* (1 1 0) CRh3Y surface (#221): DFT (r2SCAN) E_vac − E_F 3.8 eV
* CuHf (#129): DFT-PBEsol V/N 16 Å³ per atom